Calculations on KNi₁₀Ge₅ (space group P4/m) with RPBE (remark: on (001)) yield an E_pzc from RPBE of -2.56 V and an areal double-layer capacitance Cdl from DFT-RPBE of 13.8 μF/cm².
With r²SCAN, we obtain for Gd₂NH (space group R3̄m) a modulus of elasticity in shear of 32 GPa and an elastic modulus (E) of 87 GPa.
As measured, Bi2O3 (P-421c) has a density of 9.14 g/cm³ (β, tetragonal). As measured, Bi2O3 (P21/c) has a cohesive energy of 1735.6 kJ/mol (298 K, standard enthalpy of atomisation). Calculations on beta-bismuth trioxide with r²SCAN yield a ρ of 8.87 g/cm^3, an energy relative to competing phases of 10 meV atom⁻¹ and an E_coh per atom of 3.86 eV/atom.
With r²SCAN, we obtain for PmAlO₃ (space group P6₃/mmc) a V/N of 12.7 Å³/atom.